1. MgCo4Ga3 [R-3m]: DFT-PBEsol compression modulus 176 GPa